## the gas-phase dissociative electron attachment e⁻ + GeF(OH) → Ge(OH) + F⁻
r²SCAN-D4//ωB97X-D3(BJ) results
remark: not checked against measurements
minimum energy thermochemically required for the reaction at 0 K: 2.37 eV

## gas-phase dissociative ionization e⁻ + AlMePh → AlPh⁺ + CH3 + 2 e⁻
B2GP-PLYP-D3(BJ)//ωB97X-D3(BJ) results
remark: not checked against measurements
minimum energy thermochemically required for the reaction at 0 K: 9.34 eV

## gas-phase dissociative electron attachment e⁻ + AlMe2(AsH3) → AlMe(AsH3) + CH3⁻
CCSD(T)//ωB97X-D3(BJ) results
remark: not checked against measurements
minimum energy thermochemically required for the reaction at 0 K: 1.99 eV

## gas-phase dissociative electron attachment e⁻ + SbH2(iPr) → SbH(iPr) + H⁻
PBE0-D3(BJ)//ωB97X-D3(BJ) results
remark: not checked against measurements
minimum energy thermochemically required for the reaction at 0 K: 2.13 eV

## the gas-phase dissociative electron attachment e⁻ + ZnF2 → ZnF + F⁻
ωB97M-V//ωB97X-D3(BJ) results
remark: not checked against measurements
minimum energy thermochemically required for the reaction at 0 K: 1.78 eV

## the gas-phase dissociative electron attachment e⁻ + GeMe3(OPh) → GeMe2(OPh)⁻ + CH3
r²SCAN-D4//ωB97X-D3(BJ) results
remark: not checked against measurements
minimum energy thermochemically required for the reaction at 0 K: 1.17 eV

## gas-phase dissociative ionization e⁻ + SiMe2(OiPr) → SiMe(OiPr)⁺ + CH3 + 2 e⁻
r²SCAN-D4//ωB97X-D3(BJ) results
remark: not checked against measurements
minimum energy thermochemically required for the reaction at 0 K: 9.73 eV

## gas-phase dissociative ionization e⁻ + SiMe(NMe2)2 → SiMe(NMe2) + NMe2⁺ + 2 e⁻
CCSD(T)//ωB97X-D3(BJ) results
remark: not checked against measurements; a ground state's spin is unsure; the ion is taken intact, though it has a lower isomer
minimum energy thermochemically required for the reaction at 0 K: 11.17 eV

## gas-phase ion-pair formation e⁻ + GeMe3(NCO) → GeMe3⁺ + NCO⁻ + e⁻
B2GP-PLYP-D3(BJ)//ωB97X-D3(BJ) results
remark: not checked against measurements
minimum energy thermochemically required for the reaction at 0 K: 7.35 eV

## polar dissociation of an isolated WOCl4(C2H4) molecule to WCl4(C2H4)⁺ and O⁻ by electron impact
ωB97M-V//ωB97X-D3(BJ) results
remark: not checked against measurements
minimum energy thermochemically required for the reaction at 0 K: 12.19 eV

## ion-pair production in the gas phase (e + SiCl(NCO) → SiCl⁺ + NCO⁻ + e)
r²SCAN-D4//ωB97X-D3(BJ) results
remark: not checked against measurements
minimum energy thermochemically required for the reaction at 0 K: 8.75 eV

## gas-phase dissociative ionization e⁻ + WOF4(NHMe2) → WOF4 + HNMe2⁺ + 2 e⁻
PBE0-D3(BJ)//ωB97X-D3(BJ) results
remark: not checked against measurements
minimum energy thermochemically required for the reaction at 0 K: 9.21 eV